Simulation summary

rMS-RPBEl run on InHf3Bi5 in P6/mmm, hexagonal (remark: doubtful) finished: density of states within about 0.2 eV of the Fermi energy = 0.668 states/eV per atom
r2SCAN+D3(BJ) run on Mg2AlSi2 in Immm, +1.6% uniaxial strain along [010] finished: density of states within about 0.2 eV of the Fermi energy = 0.320 states/eV per atom, elastic strain energy = 2.641 meV atom⁻¹, uniaxial tensile stress (negative in compression) = 2.625 GPa
OFR2 run on LaNi2GeSb in P4/nmm, tetragonal finished: density of states within about 0.2 eV of the Fermi energy = 0.501 states/eV per atom
TM run on Au3BiTe4 in I4/mmm, on the lattice of In3BiTe4 (remark: doubtful) finished: density of states within about 0.2 eV of the Fermi energy = 0.694 states/eV per atom
PBEsol run on Au5In2Bi2 in P-3m1, trigonal, using the Au5In2Sb2 cell parameters (remark: doubtful) finished: density of states within about 0.2 eV of the Fermi energy = 0.378 states/eV per atom
MS-PBEl run on Nb2Se3 in P21/m, monoclinic, +4.5% [001]/[010] shear strain finished: density of states within about 0.2 eV of the Fermi energy = 0.471 states/eV per atom
PBEsol run on Mg7Sn in Fm-3m, cubic, +2% (001) biaxial strain finished: density of states within about 0.2 eV of the Fermi energy = 0.401 states/eV per atom, elastic strain energy = 3.612 meV atom⁻¹, average in-plane stress (tensile positive) = 1.042 GPa
SCAN run on ordered In0.5Ga0.5Sb in P4/mmm, tetragonal, +2% strain applied along the [110] axis finished: density of states within about 0.2 eV of the Fermi energy = 0.565 states/eV per atom, mean Fermi velocity ⟨v_F⟩ = 9.046 10⁵ m/s